compound & space group & case & theory & remark & V/N [Å^3/atom] \\
\hline
trigonal Zr4Mo2C3 & P3m1 & - & PBEsol & - & 15.0 \\
rhombohedral V2CrMn3 & R-3m & - & HSE12s & - & 11.4 \\
tetragonal HfZrC2 & P4/mmm & - & TPSS & - & 12.8 \\
tetragonal TiRh4ZnCdAl & P4mm & [001] axis strained uniaxially by +1% & r²SCAN & - & 14.4 \\
Pb2ZnMoO6 & I4/m & - & PBEsol & - & 12.5 \\
monoclinic Ba4PtAu & C2/m & - & PBEsol & - & 44.9 \\
orthorhombic CdAl2O4 (cadmium aluminate) & Imma & ε_biax = +4.5% in the (001) plane & PBEsol & - & 11.1 \\
tetragonal PuNTe & P4/nmm & ε_biax = +2% in the (001) plane & PBEsol & - & 18.6 \\
BeTe & P-3m1 & - & HSE06+D3 & - & 23.4 \\
Ce2CuAgO2S2 & P21/m & - & PBEsol & - & 16.3 \\
orthorhombic Ti5Ir6Al & Immm & - & r²SCAN & - & 14.6 \\
orthorhombic GeSSe & Ima2 & - & optB88-vdW & - & 27.8 \\
rhombohedral SbInF6 & R-3 & ε_biax = -0.75% in the (0001) plane & SevenNet-0 (machine-learned potential) & doubtful: it relaxed to a cell whose proportions differ from the given one's by over 8% & 18.6 \\
hexagonal Ti5Ta & P-62m & - & r2SCAN+rVV10 & - & 17.3 \\
rhombohedral LiAg2SbCl6 & R3 & - & SCAN & - & 23.6 \\
monoclinic Nb2Mo5W5 & P2/c & ε_biax = -0.5% in the (001) plane & CHGNet 0.3.0 (machine-learned potential) & - & 16.3 \\